Computed values

Na2Pb2S3 (C2/m) by BLYP -> computed band gap 1.3 eV
Nb5Mo4(100) slab (I4/mmm), slab thickness = 14.4 Å by HSE03 -> computed band gap 0.0 eV
BaAs3(010) slab (P2_1/c), slab thickness = 15.7 Å by rev-vdW-DF2 -> computed band gap 0.0 eV
CaMnOS(100) slab (Cmc2_1), slab thickness = 5.6 Å by GGA-PBEsol (remark: not the ground state; doubtful: the gap is so narrow that the bands may be crossed or inverted) -> computed band gap 0.1 eV
AgSn5 (Cmmm), (100) surface, 5.0 Å film by r²SCAN -> computed band gap 0.0 eV
Y6AlTe2 (P-62m), (10-10) surface, 14.2 Å film by GGA-PBEsol -> computed band gap 0.0 eV
HfPd2Cu, (100) slab, t_film ≈ 8 Å, surface ∥ parent {110}_tet, Au replacing the outermost Cu by HSE -> computed band gap 0.0 eV
Mg2Rh3In(110) slab (P4/mmm), slab thickness = 4.4 Å by HSE -> computed band gap 0.0 eV
WMo2Cr (F-43m) by r2SCAN-L -> computed band gap 0.0 eV
ordered SnS1.5Te0.5 (C2/m) by rev-vdW-DF2 -> computed band gap 0.5 eV
ordered Si0.5Sn0.5(001) slab (Fmmm), 21.9-Å-thick slab passivated with hydrogen by TM -> computed band gap 0.0 eV
RbAuTe(11-20) slab (P6_3/mmc), slab thickness = 9.4 Å by HSE -> computed band gap 2.6 eV
CaPd4Ga2Al(10-10) slab (R-3m), slab thickness = 5.0 Å by HSE -> computed band gap 0.0 eV
V2CGe (P63/mmc), (11-20) surface, 5.9 Å film by HSE -> computed band gap 0.0 eV [experiment: bulk V2CGe (MAX phase, P63/mmc): band gap = 0 eV (a metal, no gap)]
Ti3Cu2Pb3 (P-62m) by HISS -> computed band gap 0.0 eV
La3Pt3P2 (Cmcm) by r2SCAN+SOC -> computed band gap 0.0 eV